Simulation summary

| formula | symmetry | functional | remark | ΔH_mix relative to MgCuVO4 (Cmcm) and MgLiVO4 (Cmcm) [meV/atom] |
|---|---|---|---|---|
| Mg2LiCuV2O8 | Amm2 | hybrid DFT (HSE06) | doubtful: it includes the strain energy of another functional's geometry | 0.548 |